First-principles data

ZrO2 (space group P42/nmc), interstitial Cl | HSE (remark: this charge state isn't settled) | Cl–O nearest-neighbour bond length for charge +5: 1.50 Å | Cl–O nearest-neighbour bond length for charge +3: 1.63 Å | Cl–O nearest-neighbour bond length for charge +1: 1.78 Å | Cl–Zr nearest-neighbour bond length for charge -1: 2.46 Å